DFT results

- GeSiO3 (space group R-3), sheet, 2 layers: HSE06@PBE electron affinity χ 1.91 eV